Task: estimate the GGA-PBEsol result for ordered InAs$_{0.25}$Sb$_{0.75}$ (space group R3m) (in the In$_4$PSb$_3$ lattice).
Answer: density of electronic states g(E) within roughly 0.2 eV on either side of the Fermi level 0.044 states/eV per atom

Task: estimate the TPSS result for Hf$_2$N$_2$Ti (space group R3m) (in the Hf$_2$ZrN$_2$ lattice).
Answer: density of electronic states g(E) within roughly 0.2 eV on either side of the Fermi level 0.703 states/eV per atom

Task: estimate the HSE result for AlCuRu$_2$ (space group I4/mmm) (in the Pt$_2$CuAl lattice).
Answer: density of electronic states g(E) within roughly 0.2 eV on either side of the Fermi level 1.040 states/eV per atom and average Fermi velocity 3.966 10⁵ m/s

Task: estimate the optB88-vdW result for PdPtZnZr (space group I-4m2).
Answer: density of electronic states g(E) within roughly 0.2 eV on either side of the Fermi level 0.468 states/eV per atom and average Fermi velocity 2.724 10⁵ m/s